First-principles data

HCOOH_ads on ruthenium (101̄5) by rev-vdW-DF2 (remark: some starts fell apart, so it may be short-lived) -> shortest adsorbate-to-substrate O–Ru bond distance 2.01 Å, shortest adsorbate-to-substrate C–Ru bond distance 2.15 Å, longest oxygen-carbon bond length in the adsorbate 1.44 Å, intramolecular C–H bond length of the adsorbed species 1.10 Å, intramolecular O–H bond length of the adsorbed species 0.98 Å
the gas-phase dissociative electron attachment e⁻ + TiCl3(StBu) → TiCl3⁻ + StBu by r2SCAN-D4//ωB97X-D3(BJ) (remark: not checked against measurements) -> thermochemical threshold at 0 K 1.14 eV
CH₂CC* → CHCC* + H* on Al/Co-terminated CoAl(110) by harmonic transition-state theory on optB88-vdW//rev-vdW-DF2 (remark: the same calculation in rev-vdW-DF2 missed its lab check on barriers) -> log10(k_1/s⁻¹), forward step, T = 200 °C 3.4, log10(k_1/s⁻¹), forward step, T = 300 °C 4.9, log10(k_1/s⁻¹), forward step, T = 400 °C 6.0, log10 of the reverse reaction rate per site in s⁻¹ at unit coverages and 300 °C 5.2
clean C54 TiSi₂(001) versus amorphous SiO₂ with 4.1 OH groups per nm², initial uptake of MoCl5 after the inhibitor bis(dimethylamino)dimethylsilane (100 Pa; a layer with a one-molecule gap in each cell wherever it stays), gas-phase precursor at a pressure of 10 Pa by transition-state theory on r2SCAN+rVV10 (no better than guessing on published processes) (remark: this method missed its lab check on sticking probabilities; first steps on ideal surfaces, not a film's selectivity; one patch of a glass that a learned potential made; the slab has a lower form; this approach missed its lab check on selectivity) -> decimal log of the ratio of uptake rates on TiSi₂(001) and on SiO₂ at 250 °C 4.9
amorphous In-Ga-O with In:Ga = 2:1, Ga atom (bonded to 5 O; 3.04 Å from the defect) at an O vacancy holding two H (charge +2; as one H on metal and a hydroxyl; the missing O was bonded to 4 In; nearest metals In at 2.1 Å, In at 2.2 Å, In at 2.3 Å, In at 2.6 Å and In at 3.6 Å) by LAK on r2SCAN geometries (remark: such values missed their lab check; a learned potential made the glass) -> ⁷¹Ga C_Q 13.4 MHz
InP (indium phosphide), fluorine substitutional on phosphorus (F_{P}) by hybrid DFT (HSE06) (remark: a lower state may be missing) -> (2+/0) thermodynamic transition level above the valence band edge 0.71 eV, (2+/0) thermodynamic transition level below the conduction band edge 0.70 eV
a-InGaZnO (In:Ga:Zn = 3:1:1), O atom (neighbours In at 2.18 Å (which has 5 O), In at 2.22 Å (5 O), In at 2.36 Å (6 O), In at 2.39 Å (5 O); 2.61 Å from the defect) at an O vacancy holding one H (charge +1; as H on metal; the missing O was bonded to 3 In and 1 Ga; nearest metals Ga at 2.0 Å, In at 2.3 Å, In at 2.4 Å, In at 2.5 Å and In at 2.9 Å) by DFT (r2SCAN) (remark: such values missed their lab check; a learned potential made the glass) -> ¹⁷O C_Q 2.01 MHz, asymmetry η_Q of the quadrupole coupling tensor 0.20
CHCOH_ads on iridium (211) by rev-vdW-DF2 (remark: this method missed its lab check) -> ΔE_ads (negative for stable adsorption) -4.09 eV, E_form (ref. CH₄(g), H₂O(g), H₂(g)) 1.41 eV
thermal ALD of Ni2Si on Ni-terminated δ-Ni2Si(100) (axes b < a < c) from Ni(iPr-dad)2, then Si2Cl6, then H2, doses: 10 Pa for 2 s then 100 Pa for 10 s then 100 Pa for 10 s, with 5 s purges, iPr-dad: 1,4-diisopropyl-1,4-diazabutadiene by a mean-field microkinetic model on optB88-vdW//rev-vdW-DF2 (worse than guessing on published processes) (remark: this model missed its lab check; growth from the precursor alone may be false; the model has no sink for the precursor's carbon, so any that stays limits growth; some by-products' volatility is assumed; self-limited growth, with solid Si3N4 favoured) -> net Ni growth per cycle at 200 °C 1.9 atoms/nm², net Si growth per cycle at 200 °C 1.0 atoms/nm²
gas-phase reaction Ru(chd)(CO)2 + Si(OOH)(OSiH3)3 → RuH(OOSi(OSiH3)3)(chd)(CO)2, second reactant: a molecular model of a hydroperoxide; surface modeled: silica; chd: 1,3-cyclohexadiene by ωB97M-V//ωB97X-D3(BJ) (remark: not checked against measurements) -> activation enthalpy at 298 K relative to the separated reactants on the singlet surface 41.8 kJ/mol
an adlayer of dmbd on Ru/Si-terminated CsCl-type RuSi(110), 0.97 nm² cell, dmbd: 2,3-dimethylbutadiene by optB88-vdW//rev-vdW-DF2 (remark: not checked against measurements) -> E_ads per adsorbate at 1.0 nm⁻² (average, negative = bound) -1.41 eV, E_ads per adsorbate at 2.1 nm⁻² (average, negative = bound) -1.13 eV, E_ads per adsorbate at 3.1 nm⁻² (average, negative = bound) -0.78 eV
gaseous CHClCH by ωB97M-V//ωB97X-D3(BJ) (remark: not checked against measurements) -> IE_ad (rearranged cation structure) 7.86 eV
amorphous CaMgSi2O6, reaction Si-O + H2O → Si-OH + H-O of one molecule with one Si-O bond, at one 1.7 Å bond picked for a low transition state, with the attacked Si bonded to 5 O, and the leaving O to 2 Si at an angle of 126° to the bond by r2SCAN+rVV10 (remark: this method missed its lab check on reaction energies; a learned potential made the glass; other bonds change too; the search is unsure in glasses with a metal) -> ΔE_rxn (vs. free molecule + empty glass, negative = favourable) -0.89 eV
amorphous In-Ga-Zn oxide (In:Ga:Zn = 2:3:1), In atom (bonded to 5 O; 3.99 Å from the defect) at an O vacancy holding one H (charge +1; as H on metal; the missing O was bonded to 1 In and 2 Ga; nearest metals Ga at 1.7 Å, In at 2.0 Å, Ga at 2.8 Å, Ga at 2.9 Å and Ga at 3.3 Å) by DFT (r2SCAN) (remark: such values missed their lab check, which had only other elements; a learned potential made the glass) -> C_Q (e²qQ/h) of ¹¹⁵In 153 MHz, asymmetry η_Q of the quadrupole coupling tensor 0.57
Cr(CO)₆ on Si₀.₅Ge₀.₅(100)-(2×1):H, one H on every dimer atom, adsorbed without dissociation, 0.82/nm² by r2SCAN+rVV10 (remark: one random arrangement of the alloy) -> sum of the net atomic Bader charges over the adsorbate -0.05 e, vacuum energy level shift on adsorption 0.01 eV
amorphous In-Zn-O with In:Zn = 1:1, O atom (bonded to 2 In and 2 Zn; 3.31 Å from the defect) at an O vacancy (charge +2; the missing O was bonded to 1 In and 3 Zn; nearest metals Zn at 2.0 Å, Zn at 2.2 Å, Zn at 2.5 Å, In at 2.6 Å and Zn at 3.4 Å) by LAK on r2SCAN geometries (remark: such values missed their lab check; a learned potential made the glass) -> ¹⁷O C_Q -2.37 MHz